Calculations on Na4TiO4 [No. 2] with Meep, on r²SCAN with the gap of HSE06 yield a metalens zone efficiency at 532 nm of 13 %.

With r²SCAN, Reuss's bound at 300 K, we obtain for CaThNb2O8 [No. 5] a bulk modulus in the Reuss approximation at room temperature from the r2SCAN meta-GGA of 108.8 GPa.

Calculations on MAX-phase Ta2GaC with the Boltzmann equation for a metal (on r²SCAN's electron-phonon coupling, with PBEsol's spin-orbit correction) yield a conduction-electron mean free path at room temperature calculated with r2SCAN plus any correction for spin-orbit interaction of 6.8 nm, a phonon-limited electrical resistivity at room temperature of 21.96 micro-ohm cm, a r2SCAN square-wire resistivity ρ (w = 8 nm, T = 300 K, any SOC correction included) of 25.7 micro-ohm cm, a Drude momentum relaxation time of electrons at room temperature in r2SCAN, with any spin-orbit coupling correction included of 9.4 fs, a ρ_max/ρ_min over directions (r2SCAN, SOC-corrected where applicable) of 4.40 and a ρ_ph(300 K) along the best-conducting direction (r2SCAN, SOC-corrected where applicable) of 16.31 micro-ohm cm.

Calculations on Hf3ZrN4 [No. 166] with r2SCAN yield a theoretical density of 12.11 g/cc, an energy above the convex hull of competing phases of 43 meV/atom, a cohesive energy of 7.39 eV atom⁻¹ and a DOS(E_F) of 0.29 per eV per atom.

With r²SCAN+U+rVV10, we obtain for the (10-13) surface of Ni2Mn3O8 [No. 186] (remark: may be polar) a γ_surf of 1.49 J m-2.

Calculations on the (001) surface of HfWSi [Pnma] with r2SCAN yield a work function of 4.35 eV.

With r²SCAN+rVV10, we obtain for Cu2MoSe4 [I-42m] a modulus of elasticity in shear of 20 GPa and a modulus of elasticity in tension of 49 GPa.

With HSE06, on the structure from r²SCAN, we obtain for KBaBO3 [No. 12] an ion-clamped dielectric constant from the HSE06 hybrid functional of 2.86.

With r²SCAN, of the electrons alone, at long wavelengths, we obtain for wurtzite-derived Mg2SbN3 a birefringence δ of 0.105 and a refr. index of 2.233.

Calculations on the (100) surface of Sr2PtZn3 [No. 69] with r2SCAN yield a γ_surf of 0.77 J m-2.

Calculations on ZnMnTeO6 [No. 102] (temperature: 300) with r²SCAN+U (remark: without scattering by spins) yield a largest principal value of the r2SCAN+U BTE lattice thermal conductivity tensor at room temperature of 16.61 W/mK, an average lattice thermal conductivity of the isotopically pure crystal at room temperature (BTE, r2SCAN+U) of 16.13 W/mK, a lattice thermal conductivity along the a axis at room temperature from the Boltzmann transport equation with r2SCAN+U of 15.28 W/mK, a lattice contribution to the thermal conductivity along b at room temperature (Peierls–Boltzmann equation, r2SCAN with a Hubbard U correction) of 15.28 W/mK and a c-axis lattice thermal conductivity at room temperature from the Boltzmann transport equation with r2SCAN+U of 16.61 W/mK.

Calculations on BiInO2 [No. 11] with r²SCAN+rVV10 yield an average volume per atom of 16.7 Å³ per atom.